Task: estimate the HSE06 result for hexagonal SrPtZn (space group P63/mmc, No. 194).
Answer: mean atomic volume 24 A^3/atom

Task: estimate the SCAN result for orthorhombic Zr2PtPd (space group Cmmm, No. 65) (remark: doubtful: it includes the strain energy of another functional's geometry).
Answer: formation energy per atom -0.9 eV/atom